ZrHf₃Pb₄S₁₂ in Pm / HSE03 (remark: doubtful: it includes the strain energy of another functional's geometry) / mixing energy relative to PbZrS₃ and PbHfS₃ in the Pnma structure: 0.257 meV per atom
Zr₃HfPb₄S₁₂ in Pm / r2SCAN (remark: doubtful: it includes the strain energy of another functional's geometry) / mixing energy relative to PbZrS₃ and PbHfS₃ in the Pnma structure: 0.282 meV per atom